First-principles data

[r2SCAN] Al4AuPt (space group P4/mmm, No. 123), neutral vacancy on the Al sublattice, 24-site supercell: mean density of states in a window of roughly ±0.4 eV centred on E_F = 0.326 states/eV per atom
[r2SCAN] Ru2AlGa3 (space group C2): volume = 13.9 Å³/atom
[MACE-MPA-0 (machine-learned potential)] Ba3Mg6Pt3AgAu2 (space group Fmm2): K_0 = 44 GPa
[MACE-MPA-0 (machine-learned potential)] PdIrY2C (space group P4/mmm, No. 123), Lu at the Y position, 1 of 12 replaced: ΔE_sub = -0.12 eV
[r2SCAN+SOC] Mo2WNb (space group Immm, No. 71), (100) slab, 7.9 Å thin film: E_surf = 3.62 J m-2
[r2SCAN] Cu2LiKCl4 (space group I222, No. 23), (001) slab, 16.0 Å thin film: valence band maximum below the vacuum level = 5.33 eV
[HSE06] WMnGa2O8 (space group Cmmm, No. 65): computed width of the largest electronic gap close to E_F = 1.845 eV, computed highest occupied to lowest unoccupied eigenvalue gap = 1.845 eV, maximum atom-resolved spin moment = 2.927 Bohr magnetons
[r2SCAN+rVV10] NiCsC3N3S3 (space group P2_1/c, No. 14): maximum atom-resolved spin moment = 1.595 Bohr magnetons